Calculated properties

SrCd₂Br₆ (C2/m) by DFT-r2SCAN → enthalpy of formation -1.6 eV atom⁻¹